First-principles data

crystal & symmetry & case & theory & remark & result \\
\hline
Cd2SeTe & P3m1 & +3% shear strain between [0001] and [11-20] & r²SCAN & - & energy relative to the unstrained structure 1.070 meV/atom; τ$_{shear}$ 0.357 GPa \\
B1 aluminum nitride & - & uniaxial strain ε = -2% along [110] & PET-MAD-S 1.6 (machine-learned potential) & - & energy relative to the unstrained structure 5.372 meV/atom; tension-positive uniaxial stress -10.64 GPa \\
CuHg$_{2}$AlSe$_{4}$ & Cm & uniaxial strain ε = -1% along [001] & SG4 & - & energy relative to the unstrained structure 0.371 meV/atom; tension-positive uniaxial stress -0.448 GPa \\
B-tantalum pentoxide & C2/c & -1% biaxial strain parallel to (100) & CHGNet 0.3.0 (machine-learned potential) & - & energy relative to the unstrained structure 1.659 meV/atom; mean in-plane stress σ$_{∥}$ (positive = tensile) -2.200 GPa \\
ordered Sn$_{0.5}$Ge$_{0.4375}$Si$_{0.0625}$ & P3m1 & +1.5% biaxial strain parallel to (11$\bar{2}$0) & PET-OMat-S (machine-learned potential) & - & energy relative to the unstrained structure 3.751 meV/atom; mean in-plane stress σ$_{∥}$ (positive = tensile) 1.318 GPa \\
ordered Cd$_{0.5}$Zn$_{0.5}$Te & Pna2$_{1}$ & uniaxial ε_[001] = -3.6%, ε$_{⊥}$ = 0 & bond-order (force field) & - & energy relative to the unstrained structure 10.84 meV/atom; tension-positive uniaxial stress -3.247 GPa \\
tungsten & Im$\bar{3}$m & uniaxial ε_[110] = -1.5%, ε$_{⊥}$ = 0 & MACE-MPA-0 (machine-learned potential) & - & energy relative to the unstrained structure 6.675 meV/atom; tension-positive uniaxial stress -9.129 GPa \\
trirutile-type magnesium tantalate & - & uniaxial strain ε = +3% along [110] & PET-OMat-S (machine-learned potential) & - & energy relative to the unstrained structure 10.50 meV/atom; tension-positive uniaxial stress 9.316 GPa \\
Ti$_{4}$GeN$_{2}$ & Cmcm & uniaxial strain ε = +3% along [100] & PET-OMat-S (machine-learned potential) & - & energy relative to the unstrained structure 5.413 meV/atom; tension-positive uniaxial stress 4.994 GPa \\
SC16 gallium arsenide & - & uniaxial strain ε = +2% along [110] & GGA-PBEsol & - & energy relative to the unstrained structure 2.730 meV/atom; tension-positive uniaxial stress 2.111 GPa \\
MnSn2 & I4/mcm & +1.6% uniaxial strain along [001] & GGA-PBEsol & - & energy relative to the unstrained structure 2.526 meV/atom; tension-positive uniaxial stress 2.636 GPa \\
MnCoGe & P6$_{3}$/mmc & uniaxial strain ε = -1.5% along [11$\bar{2}$0] & r²SCAN & doubtful & energy relative to the unstrained structure 1.882 meV/atom; tension-positive uniaxial stress -3.189 GPa \\
Fe$_{5}$CoNi & Cm & -4.5% biaxial strain parallel to (100) & PET-OMat-S (machine-learned potential) & - & energy relative to the unstrained structure 36.20 meV/atom; mean in-plane stress σ$_{∥}$ (positive = tensile) -9.863 GPa \\
trigonal GST & - & strained +3% in shear between [1$\bar{1}$00] and [0001] & r²SCAN+rVV10 & - & energy relative to the unstrained structure 1.854 meV/atom; τ$_{shear}$ 0.554 GPa \\
Na2MnSiSe4 & P-4 & -0.5% biaxial strain in the (100) plane & MACE-MPA-0+D3(BJ) (machine-learned potential) & doubtful: the cells may differ in a second way, such as a distortion that only some of them made, so their differences needn't come from the stated change & energy relative to the unstrained structure -8.247 meV/atom; mean in-plane stress σ$_{∥}$ (positive = tensile) 0.084 GPa \\
LaYbH$_{2}$O$_{4}$ & Pm & -2.4% biaxial strain parallel to (100), zero out-of-plane strain & PET-OMat-S (machine-learned potential) & - & energy relative to the unstrained structure 10.22 meV/atom; mean in-plane stress σ$_{∥}$ (positive = tensile) -5.986 GPa \\
Cs2BaPb2Te4 & C2/m & +1.2% shear strain between [001] and [010] & PET-OMat-S (machine-learned potential) & - & energy relative to the unstrained structure 0.100 meV/atom; τ$_{shear}$ 0.059 GPa \\
Al$_{4}$GaN$_{4}$As & I$\bar{4}$m2 & uniaxial strain ε = -1.5% along [001] & PET-MAD-S 1.6 (machine-learned potential) & - & energy relative to the unstrained structure 1.305 meV/atom; tension-positive uniaxial stress -2.205 GPa \\
rock-salt cobalt(II) oxide & - & +0.8% biaxial strain parallel to (110) & PET-OMat-S (machine-learned potential) & not the ground state & energy relative to the unstrained structure 1.074 meV/atom; mean in-plane stress σ$_{∥}$ (positive = tensile) 2.100 GPa \\
ordered Mg$_{0.5}$Cd$_{0.25}$Zn$_{0.25}$Te & Cm & uniaxial strain ε = -0.5% along [001] & MACE-MPA-0 (machine-learned potential) & - & energy relative to the unstrained structure 0.097 meV/atom; tension-positive uniaxial stress -0.187 GPa \\
Lu$_{2}$Mo$_{2}$C$_{3}$ & C2/m & -0.75% biaxial strain parallel to (001) & PET-OMat-S (machine-learned potential) & - & energy relative to the unstrained structure 1.767 meV/atom; mean in-plane stress σ$_{∥}$ (positive = tensile) -2.641 GPa \\
Sb4SSe3Te2 & R3m & -3% biaxial strain in the (0001) plane, other dimensions held & r²SCAN+D3(BJ) & - & energy relative to the unstrained structure 19.71 meV/atom; mean in-plane stress σ$_{∥}$ (positive = tensile) -3.928 GPa \\
Cd5Se4Te & R3m & -0.5% biaxial strain in the (11-20) plane & r²SCAN & - & energy relative to the unstrained structure 0.460 meV/atom; mean in-plane stress σ$_{∥}$ (positive = tensile) -0.367 GPa \\
3R-WS2 & R3m & +1% uniaxial strain along [1-100] & SevenNet-l3i5+D3(BJ) (machine-learned potential) & - & energy relative to the unstrained structure 0.871 meV/atom; tension-positive uniaxial stress 1.606 GPa \\
Ge$_{6}$Se$_{5}$Te & C2/m & uniaxial ε_[100] = +3%, ε$_{⊥}$ = 0 & PET-MAD-S 1.6 (machine-learned potential) & - & energy relative to the unstrained structure 4.507 meV/atom; tension-positive uniaxial stress 1.911 GPa \\
ordered AlAs$_{0.8}$Sb$_{0.2}$ & Imm2 & +3.6% biaxial strain parallel to (001), zero out-of-plane strain & PET-MAD-S 1.6 (machine-learned potential) & - & energy relative to the unstrained structure 26.16 meV/atom; mean in-plane stress σ$_{∥}$ (positive = tensile) 4.511 GPa \\
TaAu$_{5}$ & P4/mmm & uniaxial strain ε = +0.75% along [100] & PET-OMat-S (machine-learned potential) & - & energy relative to the unstrained structure 0.246 meV/atom; tension-positive uniaxial stress 0.538 GPa \\
Ti$_{4}$FeAu$_{3}$ & P4/mmm & +1.5% biaxial strain parallel to (110) & EAM (force field) & - & energy relative to the unstrained structure 1.970 meV/atom; mean in-plane stress σ$_{∥}$ (positive = tensile) 1.146 GPa \\
RbScGaF$_{7}$ & Amm2 & uniaxial strain ε = +1.2% along [001] & r²SCAN & - & energy relative to the unstrained structure 0.408 meV/atom; tension-positive uniaxial stress 1.167 GPa \\
cubic CsPbCl3 & Pm-3m & +0.5% biaxial strain in the (001) plane & GGA-PBEsol & - & energy relative to the unstrained structure 0.256 meV/atom; mean in-plane stress σ$_{∥}$ (positive = tensile) 0.315 GPa \\
C12H16Cl2AuN4O2 & P-1 & +1.6% biaxial strain in the (001) plane, other dimensions held & rVV10 & - & energy relative to the unstrained structure 0.507 meV/atom; mean in-plane stress σ$_{∥}$ (positive = tensile) 0.447 GPa \\
Al$_{7}$PSb$_{6}$ & I$\bar{4}$m2 & uniaxial ε_[100] = +1.5%, ε$_{⊥}$ = 0 & GGA-PBEsol & - & energy relative to the unstrained structure 1.924 meV/atom; tension-positive uniaxial stress 1.502 GPa \\